According to HSE06, the (100) surface of HfRhNiZn (space group I-4m2) (8.1 Å film) has a DOS within ~0.2 eV of E_F of 0.442 states/eV per atom.
According to HSE06, the (110) surface plane of MgMo4Ir5 (space group P4/mmm) (7.8 Å film) (remark: doubtful) has a DOS within ~0.2 eV of E_F of 0.650 states/eV per atom.
According to SCAN+rVV10, RuPdP (space group F-43m) has a DOS within ~0.2 eV of E_F of 0.380 states/eV per atom and an avg. Fermi velocity v_F of 7.481 10⁵ m/s.
According to GGA-PBEsol, the (100) surface plane of LaZn3Si (space group I4mm) (4.2 Å film) has a DOS within ~0.2 eV of E_F of 0.690 states/eV per atom.
According to GGA-PBEsol, a (110) film of Ba5Mg4Ga (about 9 Å thick ({110} on the underlying cubic axes), with Al for the outermost Ga) has a DOS within ~0.2 eV of E_F of 1.102 states/eV per atom.
According to HSE06, SrAl2H2 (space group P-3m1) has a DOS within ~0.2 eV of E_F of 0.029 states/eV per atom.
According to r²SCAN, a (110)-cut slab of Ta3Nb4Rh (about 9 Å thick, with Zr for the outermost Nb) has a DOS within ~0.2 eV of E_F of 1.174 states/eV per atom.
At the LDA level, the (110) surface plane of TiCrIrZn (space group F-43m) (8.5 Å film) shows a DOS within ~0.2 eV of E_F of 0.817 states/eV per atom, a spin polarization near the Fermi level of -14.17 % and a maximum local spin moment of 2.978 μ_B.
At the r²SCAN level, a (110) film of MgLaNiAl (about 8 Å thick (on the ordered crystal's own axes), with Ga for the outermost Al) shows a DOS within ~0.2 eV of E_F of 0.667 states/eV per atom.
According to rev-vdW-DF2, the (100) surface plane of Ta3W2Mo2 (space group P-1) (8.1 Å film) has a DOS within ~0.2 eV of E_F of 0.807 states/eV per atom.
According to TASK, a (100) film of SrCu2As2 (about 11 Å thick (on the ordered crystal's own axes), with Ni for the outermost Cu) has a DOS within ~0.2 eV of E_F of 0.446 states/eV per atom.
At the r²SCAN level, the (110) surface of CaAuZn3 (space group Cmcm) (20.5 Å film) shows a DOS within ~0.2 eV of E_F of 0.446 states/eV per atom.